Computed values

r²SCAN + one-dimensional multiphonon theory with HSE06 coupling run on 4H-SiC in P63mc, Si on C's site next to interstitial F, on the hexagonal site of C, net spin 0 μB at charge +1 and 1 μB at charge 0, in a metastable form at charge +1 (remark: one charge is never the lowest (negative U); the carrier changes its orbital on the way; one vibration describes it poorly; from an extrapolated curve; other routes probably dominate; such values missed their lab check badly, and real capture can be far faster) finished: direct NMP electron capture cross section, 300 K, charge state +1 = 3.4e-15 cm²
DD-r²SCAN + one-dimensional multiphonon theory with HSE06 coupling run on β-Ga2O3 in C2/m, S on O's site next to a vacancy of Ga, on the Ga site with 4 O neighbours at a mean 1.84 Å and the O site with 3 Ga neighbours at a mean 1.87 Å, net spin 1 μB at charge 0 and 0 μB at charge -1 (remark: the same atoms are lower as another defect; such values missed their lab check badly, and real capture can be far faster) finished: direct NMP electron capture cross section, 300 K, charge state 0 = 7.4e-17 cm²
HISS + one-dimensional multiphonon theory with HSE06 coupling run on c-indium oxide, rhodium substitutional on indium, on the In site with 6 O neighbours at a mean 2.18 Å, net spin 1 μB at charge +1 and 0 μB at charge 0 (remark: other routes probably dominate; such values missed their lab check badly, and real capture can be far faster) finished: direct NMP electron capture cross section, 300 K, charge state +1 = 4.2e-19 cm²
DD-r²SCAN + one-dimensional multiphonon theory with HSE06 coupling run on rutile titanium dioxide, gold substitutional on titanium, net spin 0 μB at charge -1 and 1 μB at charge -2 (remark: depends on the cell's size; the host also self-traps holes; a lower state was found; other routes probably dominate; depends on where the coupling is taken; such values missed their lab check badly, and real capture can be far faster) finished: direct multiphonon hole capture cross-section at 300 K, charge state -2 = 1.5e-23 cm²
HSE06 + one-dimensional multiphonon theory run on alpha-alumina, lead substitutional on aluminum, net spin 0 μB at charge +1 and 1 μB at charge 0 (remark: other routes probably dominate; such values missed their lab check badly, and real capture can be far faster) finished: direct NMP electron capture cross section, 300 K, charge state +1 = 1.1e-20 cm², direct NMP electron capture cross section, 150 K, charge state +1 = 1.8e-21 cm², direct NMP electron capture cross section, 450 K, charge state +1 = 1e-19 cm², direct multiphonon electron capture coefficient at 300 K for the defect in charge state +1 = 2.2e-13 cm³/s, activation energy of the electron capture cross-section near 300 K, charge state +1 = 0.12 eV
HISS + one-dimensional multiphonon theory with HSE06 coupling run on cubic yttrium oxide in No. 206, silicon substitutional on yttrium, on the Y site with 6 O neighbours at a mean 2.28 Å, net spin 1 μB at charge +2 and 0 μB at charge +1 (remark: the host also self-traps holes; such values missed their lab check badly, and real capture can be far faster) finished: direct multiphonon hole capture cross-section at 300 K, charge state +1 = 3.9e-19 cm²
HISS + one-dimensional multiphonon theory with HSE06 coupling run on IGZO in No. 10, complex formed by an indium vacancy defect and a tin substitutional on gallium, with its cations ordered, on the In site with 6 O neighbours at a mean 2.19 Å, net spin 2 μB at charge 0 and 1 μB at charge -1 (remark: one charge is never the lowest (negative U); the same atoms are lower as another defect; from an extrapolated curve; near or past the s-wave limit, so it only shows fast capture; such values missed their lab check badly, and real capture can be far faster) finished: direct multiphonon hole capture cross-section at 300 K, charge state -1 = 5.7e-14 cm²
HSE06 + one-dimensional multiphonon theory run on silicon-I, complex formed by the fluorine interstitial and a substitutional carbon dopant, net spin 1 μB at charge 0 and 0 μB at charge -1, in a metastable form at charge -1 (remark: one charge is never the lowest (negative U); one charge would lose its carrier to a band; such values missed their lab check badly, and real capture can be far faster) finished: direct NMP electron capture cross section, 300 K, charge state 0 = 2.2e-16 cm², direct NMP electron capture cross section, 150 K, charge state 0 = 9.7e-18 cm², direct NMP electron capture cross section, 450 K, charge state 0 = 5.7e-16 cm², direct multiphonon electron capture coefficient at 300 K for the defect in charge state 0 = 4.5e-09 cm³/s, activation energy of the electron capture cross-section near 300 K, charge state 0 = 0.08 eV